* Ti4MoC5 (R-3m), H_{i}: r2SCAN meta-GGA binding energy of one added H atom -1.11 eV, volume that one added H atom takes up 2.6 Å³, change of the cell's net moment with one H atom added 0.00 μB
* PbSnP2S6 (P21): r2SCAN meta-GGA density 4.05 g/cm³, energy above competing phases 6 meV/atom, cohesive energy 3.52 eV/atom
* Ta3MoC4 (Pm-3m), H_{i}: r2SCAN meta-GGA binding energy of one added H atom -1.65 eV, volume that one added H atom takes up 5.1 Å³, change of the cell's net moment with one H atom added 0.00 μB
* Na2BiInS4 (P2/c): r2SCAN+rVV10 magnetic moment 0.00 μB/atom
* BaCd18Zn17Se36 (I-4): HSEsol formation energy -0.80 eV/atom
* Ti2Ir3Ga (0 0 1) surface (C2/m): GGA-PBEsol work function 4.86 eV
* LiTlSe2 (I-42d): HSE06 hybrid DFT computed least direct gap 1.64 eV, computed band gap with spin-orbit coupling 1.50 eV
* LiMnPd14S16 (C2): r2SCAN meta-GGA density 6.09 g/cm³, energy above competing phases 44 meV/atom, cohesive energy 3.93 eV/atom
* pyrochlore yttrium hafnate: r2SCAN meta-GGA density 7.51 g/cm³, energy above competing phases 34 meV/atom, cohesive energy 7.55 eV/atom
* Rb3Mg3CH3Br8 (Ama2): r2SCAN+rVV10 density 3.64 g/cm³, energy above competing phases 20 meV/atom, cohesive energy 3.35 eV/atom
* In3Se2S (Pnnm): r2SCAN+rVV10 shear modulus 21 GPa, Young's modulus 51 GPa
* Pb2RhTaO6 (Fm-3m): r2SCAN meta-GGA electronic permittivity by r2SCAN 7.49
* Ta3Be2B4 (0 0 1) surface (C2/m): r2SCAN meta-GGA adsorption energy of whole H2O in r2SCAN -0.84 eV
* Mg4InGa7Te16 (P-4): r2SCAN meta-GGA formation energy -0.60 eV/atom
* ferroelectric LN (R3c): HSE06 hybrid DFT computed band gap 5.03 eV [expt.: optical gap 3.78 eV (single crystal, indirect, non-reduced crystal, optical absorption)]
* KGaTe2 (C2/c): HSE06 hybrid DFT computed least direct gap 2.12 eV, computed band gap with spin-orbit coupling 1.90 eV